Calculated properties

CaRuPd2Ga4 in R-3m, #166, strontium substituting for calcium (Sr(Ca)), substituted fraction x = 1/4 by GGA-PBEsol -> ΔE_sub 0.03 eV
BaPt2Zn2 in I4/mmm, #139, strontium substituting for barium (Sr(Ba)), substituted fraction x = 1/5 by r2SCAN meta-GGA -> ΔE_sub -0.16 eV
Ge3Si in P3m1, #156, arsenic substituting for silicon (As(Si)) (site 1 of 4), substituted fraction x = 1/12 by rVV10 (remark: doubtful: it includes the strain energy of another functional's geometry) -> ΔE_sub 0.43 eV
Si5CGe4 in P1, #1, arsenic substituting for germanium (As(Ge)) (site 4 of 4), substituted fraction x = 1/12 by rMS-RPBEl (remark: doubtful: it includes the strain energy of another functional's geometry) -> ΔE_sub 0.48 eV
MgAl2O4 in Cmcm, P substituting for O (next to 2 Al and 2 Mg), 1 in 40 by r²SCAN+D3(BJ) -> ΔE_sub 10.10 eV
Y2Pd5Si2 in P4/mmm, #123, germanium substituting for silicon (Ge(Si)), substituted fraction x = 1/8 by MACE-MPA-0 (machine-learned potential) -> ΔE_sub 0.43 eV
TiCu2Al in P4mm, #99, scandium substituting for titanium (Sc(Ti)) (site 2 of 3), substituted fraction x = 1/12 by PET-MAD-S 1.6 (machine-learned potential) -> ΔE_sub 0.31 eV
La6Rh2CoAu in R3, #146, iridium substituting for rhodium (Ir(Rh)) (next to 1 Au and 6 La), substituted fraction x = 1/8 by PET-OMat-S (machine-learned potential) -> ΔE_sub -0.17 eV
Ba3Pb5 in Cmcm, #63, silver substituting for lead (Ag(Pb)) (11-fold site), substituted fraction x = 1/20 by HSE06 hybrid DFT -> ΔE_sub 0.91 eV
Hf4C2SbAs in P-6m2, #187, niobium substituting for hafnium (Nb(Hf)) (site 1 of 2), substituted fraction x = 1/16 by GGA-PBEsol -> ΔE_sub 0.53 eV
Hf2PdAl3 in P63/mmc, Sn substituting for Al, 1 in 18 by rMS-RPBEl (remark: doubtful: it includes the strain energy of another functional's geometry) -> ΔE_sub 0.50 eV
IrRh7 in Fm-3m, #225, cobalt substituting for iridium (Co(Ir)), substituted fraction x = 1/4 by MACE-MPA-0 (machine-learned potential) -> ΔE_sub 0.20 eV
CaLa2SnN in P2/m, #10, phosphorus substituting for nitrogen (P(N)), substituted fraction x = 1/6 by DFT-LDA (remark: doubtful: it includes the strain energy of another functional's geometry) -> ΔE_sub 1.99 eV
Y2CI2 in R-3m, #166, germanium substituting for carbon (Ge(C)), substituted fraction x = 1/7 by HSE06+D3(BJ) -> ΔE_sub -0.50 eV
LaZrNO2 in Pnma, #62, phosphorus substituting for nitrogen (P(N)), substituted fraction x = 1/8 by HSE06 hybrid DFT -> ΔE_sub 2.13 eV
Nb4Mo3Cr in P4/mmm, #123, vanadium substituting for niobium (8-fold site), substituted fraction x = 1/16 by r2SCAN meta-GGA -> ΔE_sub 0.18 eV